First-principles data

According to LAK on r²SCAN geometries, an O atom (bonded to 3 Ga; 3.81 Å from the defect) at interstitial H (charge +1; as a hydroxyl; nearest metals Ga at 2.4 Å, Ga at 2.4 Å, Zn at 2.6 Å, Zn at 2.7 Å and In at 2.8 Å) in amorphous InGaZnO_x (In/Ga/Zn molar ratio 1/2/1) (remark: such values missed their lab check; a learned potential made the glass) has a quadrupole coupling C_Q of ¹⁷O of 5.70 MHz.
According to HSE06 on r²SCAN geometries, a Ga atom (bonded to 5 O; 2.51 Å from the defect) at interstitial H (charge +1; as a hydroxyl; nearest metals Ga at 2.5 Å, In at 2.5 Å, Ga at 2.8 Å, Zn at 2.9 Å and In at 2.9 Å) in amorphous InGaZnO_x (In/Ga/Zn molar ratio 2/1/3) (remark: such values missed their lab check; a learned potential made the glass) has a quadrupole coupling C_Q of ⁷¹Ga of -8.1 MHz.
At the r²SCAN+rVV10 level, S adsorbed on clean Si(100)-p(2×2) with tilted dimers, 1.7 atoms/nm² (surface area of 1.18 nm² per cell) (remark: from a provisional projection) shows a mean ICOHP of the intact back bonds to Si before the modification (surface Si bonded to 1 S of the added atoms) of -5.59 eV and a mean ICOHP of the intact back bonds to Si after the modification (surface Si bonded to 1 S of the added atoms) of -5.19 eV.
According to rev-vdW-DF2, the reaction Zr(N(CH3)2)3(Cp)* + H* → Zr(N(CH3)2)2(Cp)* + HN(CH3)2* on Al-terminated D023-ZrAl3(110) (remark: the saddle is only one stage's, and another may be higher; DFT didn't follow the whole path) has a Zr-N distance in the transition state (breaking bond) of 2.20 Å, a N-H distance in the transition state (forming bond) of 1.51 Å, a magnitude of the transition state's imaginary frequency (rigid slab) of 1302 cm-1, a net Bader charge on the adsorbate in the transition state of -0.69 e and a zero-point correction to the forward barrier of -0.04 eV.
According to r2SCAN, a nearest-neighbor Mg_Al–V_O pair in alpha-Al2O3 (N↑ − N↓ equivalent to 0 μB at q = +1 and 1 μB at q = 0) (remark: such barriers missed their lab check, and real ones can be far lower) has a Marcus capture barrier (electron capture at charge +1) of 1.04 eV, a classical capture barrier from the configuration-coordinate curves (hole capture at charge 0) of 0.43 eV and a Marcus capture barrier (hole capture at charge 0) of 0.37 eV.
At the rev-vdW-DF2 level, HCO on the Al/Cu-terminated (101) facet of the θ phase of CuAl2 (remark: this method missed its lab check; the surface itself rearranges) shows a formation energy (against CH4(g), H2O(g) and H2(g)) of 1.52 eV.
At the BEEF-vdW on rev-vdW-DF2 geometries level, an ordered monolayer of the phosphonic acid C10H6F17O3P (R-PO(OH)2 → RPO3H* + ½ H2, R = 1H,1H,2H,2H-perfluorodecyl) on bare Pt(111) (2.5 molecules per nm², 1 per cell) (remark: this kind of calculation missed its lab check; such changes were mostly too negative) shows a change in work function on coating of 0.02 eV.
At the PBEsol level, a 4-atom Sn cluster on TiN(111), with a full layer of NH in the places of the next N (lowest form found, unreacted with the surface) (remark: the same calculation in r2SCAN+rVV10 missed its lab check; includes a change of depth between the clusters; an idealized termination) shows an energy to split into adsorbed clusters of 2 and 2 atoms of 0.60 eV.
According to r²SCAN ΔSCF on HSE06 geometries, an O atom (bonded to 3 Zr at 1.97 to 2.17 Å; 3.3 Å from the defect's centre; 1.5 Å into the amorphous ZrO2 from the interface) at an O vacancy (charge 0; 2.8 Å into the amorphous ZrO2 from the interface) in a stack of amorphous ZrO2 film on amorphous SiO2 (remark: atoms' shifts narrowly missed their lab check; one small model of the interface; includes a wider rearrangement of the stack; atoms move off their sites) has a core-level O 1s binding-energy shift (relative to the same atom without the defect) of 0.46 eV.
According to r2SCAN, the 14 O atoms (those within 4 Å of the defect) at an O vacancy holding one H (charge +1; as H on metal; the missing O was bonded to 2 Ga and 1 Zn; nearest metals Ga at 1.6 Å, Ga at 2.0 Å, Zn at 2.5 Å, Zn at 3.1 Å and Zn at 3.3 Å) in non-crystalline Ga-Zn oxide of metal composition Ga:Zn = 1:1 (remark: not checked against measurements; a learned potential made the glass; without the cell's charged background, about 0.2 eV higher per unit of positive charge) has a mean initial-state O 1s binding-energy shift (relative to the same atoms without the defect) of 0.28 eV.
According to optB88-vdW//rev-vdW-DF2, the reaction MoCp(CO)2(NO)* → Mo(cyclo[CCHCHCHCH])(CO)2(NO)* + H* on Mo(110) precovered with 9.1 NH per nm² (1.75 nm² cell) (remark: the same calculation in rev-vdW-DF2 missed its lab check on clean surfaces' barriers; the layer has a lower arrangement that the search missed; the barrier may be too high, as the path starts above the reactants' lowest state) has an activation barrier from the adsorbed reactant of 2.20 eV, an energy of the transition state relative to the gas-phase reactant of -2.80 eV and an energy of the transition state less that on the clean surface, both relative to the gas of 1.12 eV.
According to rev-vdW-DF2//r²SCAN+rVV10, the etch step (*O)2SiF2 + HF(g) + H2O(g) → (*O)SiF3 + *OH + H2O(g) (HF breaking the Si-O back bond, with H2O as the proton's relay; once the site has reacted with 1 HF) on amorphous SiO2 with 1.4 × 10¹⁴ free OH groups/cm² (1.45 nm² slab cell, reaction at the Si with starting bonds of 1.58 and 1.58 Å to F and 1.59 and 1.60 Å to O, of which the 1.60 Å one is cleaved) (remark: r2SCAN+rVV10 missed its lab check on barriers; a higher saddle may lie on the way; one patch of a glass that a learned potential made; one site of one small amorphous model; the saddle covers only a later part of the step; the saddle covers only part of the step; the saddle may be that of another motion; the surface is metastable, as it has a lower form) has a reverse barrier (from the adsorbed products) of 0.74 eV.
At the PBEsol on HSE06 geometries level, Rh_Ge in rutile GeO2 (q = +1, S = 1, near-D2h (mmm) point group) shows a net spin on all the Ge atoms of 0.00 electrons, a net spin on all the O atoms of 1.09 electrons and a net spin on all the Rh atoms of 0.91 electrons.
At the r²SCAN ΔSCF on r²SCAN+rVV10 geometries level, an O atom (in a molecule with no bond to the surface; bonded to H and C; donating an H bond to O) of intact adsorbed hexafluoroacetylacetone (enol) on amorphous Si3N4 with 4.3 NH2 and 4.3 NH per nm² (coverage 0.86 per nm²) (remark: its lab check passed, but had no case like this; one small patch, and a learned potential made the glass; the surface is metastable, as it has a lower form; at best metastable, as a reacted form is lower; less sure, as electrons probably drifted into a level that the hole pulls down; a charge-transfer final state, so the main line may lie higher) shows a core-level O 1s binding energy (from the vacuum level of the adsorbate-free surface, calibrated to one measured line) of 538.13 eV.
According to harmonic transition-state theory on r²SCAN+rVV10//rev-vdW-DF2, the reaction Al(Me-amd)Cl2* → Al(Me-amd)Cl* + Cl* on Al-terminated Ni2Al3(10-11) (Me-amd: N,N'-dimethylacetamidinate) (remark: the same calculation in rev-vdW-DF2 missed its lab check on barriers; the barrier may be far too high, as the path may not begin at the reactant's lowest pose) has a log10 of the forward rate constant in s⁻¹ (200 °C) of 6.6, a log10 of the forward rate constant in s⁻¹ (300 °C) of 8.0, a log10 of the forward rate constant in s⁻¹ (400 °C) of 8.9, a log10 of the backward rate constant in s⁻¹ (300 °C, per site at unit coverages) of 4.2 and a log10 of the reaction probability per collision from the gas (300 °C) of 0.0.
At the LAK on r²SCAN geometries level, a Zn atom (bonded to 4 O; 3.92 Å from the defect) at interstitial H (charge -1; as H on metal; nearest metals In at 1.8 Å, Zn at 1.8 Å, Zn at 2.8 Å, Zn at 2.9 Å and Zn at 3.0 Å) in non-crystalline In-Zn oxide of metal composition In:Zn = 1:5 (remark: such values missed their lab check; a learned potential made the glass; usually not the lowest form at this charge) shows a quadrupole coupling C_Q of ⁶⁷Zn of -21.9 MHz.
According to PBEsol on HSE06 geometries, interstitial H (charge -1; 2.9 Å into the GaN from the interface at the Ga face (0001) of GaN; nearest its centre are H at 0.0 Å, Ga at 1.8 Å and Ga at 1.8 Å) in a stack of coherent epitaxial film of Al0.25Ga0.75N on the (0001) surface of GaN (remark: atoms' shifts narrowly missed their lab check; one small model of the interface; the alloy is an ordered stand-in) has an initial-state Ga 2p binding-energy shift caused by the defect (mean over 3 atoms 1.8 Å from the defect's centre) of -0.65 eV, an initial-state N 1s binding-energy shift caused by the defect (mean over 3 atoms 2.3 Å from the defect's centre) of -0.49 eV, an initial-state N 1s binding-energy shift caused by the defect (mean over 3 atoms 2.4 Å from the defect's centre) of -0.72 eV, an initial-state Ga 2p binding-energy shift caused by the defect (mean over 3 atoms 2.6 Å from the defect's centre) of -0.31 eV and an initial-state Ga 2p binding-energy shift caused by the defect (mean over 4 atoms 3.8 Å from the defect's centre) of -0.41 eV.
According to r²SCAN ΔSCF on HSE06 geometries, an O atom (bonded to 3 Al at 1.75 to 1.92 Å; 2.6 Å from the defect's centre; 2.8 Å into the amorphous Al2O3 from the interface at the Ga face (0001) of GaN) at an O vacancy with added 2 F (charge 0; 0.7 Å into the amorphous Al2O3 from the interface at the Ga face (0001) of GaN) in a stack of Al2O3/GaN(0001) (remark: atoms' shifts narrowly missed their lab check; one small model of the interface; the glass has partly ordered) has a core-level O 1s binding-energy shift (relative to the mean line inside the amorphous Al2O3 without the defect) of -0.03 eV.
At the r2SCAN level, NbAl3 [I4/mmm] (D022 structure, in uniaxial strain normal to (100), lateral lattice held) shows a true tensile stress (at 1.2% tensile strain) of 3.13 GPa, a true tensile stress (at 3% tensile strain) of 7.49 GPa, a true tensile stress (at 6% tensile strain) of 13.9 GPa, a true tensile stress (at 9% tensile strain) of 19.4 GPa, a true tensile stress (at 12% tensile strain) of 23.9 GPa and a true tensile stress (at 15% tensile strain) of 27.4 GPa.
At the DD-r²SCAN level, C on Si's site next to a vacancy of Si in 4H-SiC [P63mc] (on the hexagonal site of Si and the quasi-cubic site of Si, net spin 2 μB at charge -2 and 1 μB at charge -3) (remark: the spin is unsure; such values missed their lab check) shows an emission width at 0 K (hole capture at charge -3) of 0.37 eV.
At the r²SCAN+rVV10 with HSE06 band edges level, interstitial Fe in ZnTe [F-43m] (remark: a lower state may be missing; the guest may have taken a host atom's site) shows a lowest stable charge of -1 e.
At the BEEF-vdW + harmonic transition-state theory on rescaled rev-vdW-DF2 geometries and vibrations level, inward diffusion of H at the Si/Ti-terminated C54-TiSi2(131) surface (axes a < b < c, the most weakly bound atom of an adsorbed layer of 9.5 H atoms/nm² (7 per cell), with the others left on the surface, from its most stable site up to 2.15 Å deep to that 2.15 to 4.3 Å deep, no tunneling) (remark: not checked against measurements) shows a log10 of the rate constant in s⁻¹ (200 °C) of 8.0, a log10 of the rate constant in s⁻¹ (300 °C) of 8.8 and a log10 of the rate constant in s⁻¹ (400 °C) of 9.5.
At the transition-state theory with Eckart tunneling on PBE0-D3(BJ)//ωB97X-D3(BJ) level, the gas-phase oxygen transfer Ir(Me-amd)(CO) + N2O → IrO(Me-amd)(CO) + N2 (Me-amd: N,N'-dimethylacetamidinate) (remark: the same calculation in ωB97M-V missed its lab check on rates; needs a change of spin, so may be far slower; strong spin-orbit coupling is left out; a far lower saddle may exist) shows a log10 of the rate constant in cm³ molecule⁻¹ s⁻¹ (100 °C, singlet path, high-pressure limit) of -15.4, a log10 of the rate constant in cm³ molecule⁻¹ s⁻¹ (200 °C, singlet path, high-pressure limit) of -15.2, a log10 of the rate constant in cm³ molecule⁻¹ s⁻¹ (300 °C, singlet path, high-pressure limit) of -15.0 and a log10 of the rate constant in cm³ molecule⁻¹ s⁻¹ (400 °C, singlet path, high-pressure limit) of -14.9.
At the r²SCAN+rVV10 level, the band of the Si-N stretch of N bonded to three Ga and Si (mixed with the symmetric Ga-N stretch of N bonded to three Ga and Si; one mode per cell) at the reacting site after the step SiMe3(NMe2) → SiMe3* + NMe2* on GaN(10-10), clean surface (in-plane cell area of 1.0 nm²) (remark: not checked against measurements; the product may have lower forms) shows an infrared intensity (per cell, field normal to the surface) of 51 km/mol.
According to ωB97M-V//r²SCAN+rVV10, SiHCl3 adsorbate on the (110) face of fluorinated rutile TiO2, 5.2 terminal F/nm² and 5.2 bridging F/nm² (molecularly adsorbed at 0.87 per nm²) (remark: not checked against measurements; depends on the slab's thickness; the surface is metastable, as it has a lower form; at best metastable, as a reacted form is lower in r2SCAN+rVV10) has an adsorption energy (negative if bound) of -0.39 eV.
According to r2SCAN, a Ga atom (bonded to 4 O; 2.44 Å from the defect) at interstitial H (charge +1; as a hydroxyl; nearest metals Ga at 2.4 Å, Ga at 2.5 Å, Ga at 2.8 Å, Ga at 3.0 Å and Ga at 3.1 Å) in glassy Ga2O3 (remark: such values missed their lab check; a learned potential made the glass; includes a lasting rearrangement of the glass) has a quadrupole coupling C_Q of ⁷¹Ga of -13.2 MHz and a field-gradient asymmetry η of 0.61.
At the r²SCAN on r²SCAN+rVV10 geometries level, a surface Ge atom (bonded to 3 Ge, and to Ga of the adsorbate; 0.2 Å below the adsorbate-free surface's top heavy atom; one of 2 alike) beside reacted GaEt3 (split into C4H10Ga (on Ge) and C2H5 (on Ge)) on pristine p(2×2)-reconstructed Ge(100) with buckled dimers (adsorption density 0.78 nm⁻²) (remark: other products may be lower) shows a Bader charge of Ge (ground state) of -0.15 e, a Bader charge of Ge (with the core hole, counting its charge) of -0.43 e and a range of the initial-state Ge 3d5/2 shifts over the like atoms (highest less lowest) of 0.18 eV.
At the rev-vdW-DF2 level, BF2 adsorbed on Rh(100) (remark: this method missed its lab check) shows a formation energy (against HF(g), BH3(g) and H2(g)) of -3.68 eV.
At the r2SCAN level, S on C's site at the Lomer edge dislocation in C [Fd-3m] (Burgers vector 1/2⟨110⟩, line along ⟨110⟩, glide plane (001), core structure: 5/7 ring, one defect per 10.1 Å of line) (remark: not checked against measurements; the crystal between the cell's cores is strongly sheared) shows a transition level above the bulk valence band (+2/+1, at the core) of 0.10 eV, a transition level above the bulk valence band (+1/0, at the core) of 1.49 eV, a transition level above the bulk valence band (0/-1, at the core) of 3.16 eV, a transition level above the bulk valence band (+2/+1, in the bulk) of 1.87 eV and a transition level above the bulk valence band (+1/0, in the bulk) of 3.18 eV.
According to r2SCAN, an O vacancy with added F near the interface of amorphous HfO2 on amorphous SiO2 (5.5 Å into the amorphous HfO2 from interface 1) (remark: one site in one model; shallow levels aren't counted) has a stable charge across the gap of amorphous HfO2 of 1 e.
According to r²SCAN+rVV10, a top Co atom (originally bonded to 5 Cl) carrying 2 dmae (the surface has 2 Cl fewer; dmae = 2-dimethylaminoethoxide) on CoCl2(10-14) facet (surface area of 1.49 nm² per cell) has a Bader charge of the Co atom of 1.26 e, a total Bader charge of the ligands of -1.07 e, an outward displacement of the Co atom of -0.17 Å, a length of the Co atom's shortest bond to the surface of 2.30 Å and a number of the Co atom's remaining bonds to the surface of 3.
According to ωB97M-V with measured sublimation enthalpies and rev-vdW-DF2's formation energy of the solid, MoSi2 deposition via MoBr4(g) + 6 SiH2I2(g) → MoSi2(s) + SiBr4(g) + 3 SiI4(g) + 6 H2(g) (remark: this method missed its lab check) has a reaction enthalpy at 298 K of -4.81 eV.